- intermetallic Ti₃Mo (Immm): r2SCAN bulk modulus B0 135 GPa
- NaNi2CoO6 (C2/m): r2SCAN+rVV10 magnetic moment 0.0 μB per atom
- thallium magnesium vanadium oxide (TlMgVO₄) (P31c): r2SCAN mass density 4.72 g/cm³, energy above the lowest-energy combination of other phases 28 meV per atom, atomization energy per atom 5.20 eV atom⁻¹
- LiAs₅O₁₂ (Cm): r2SCANh magnetic moment 0.0 μB per atom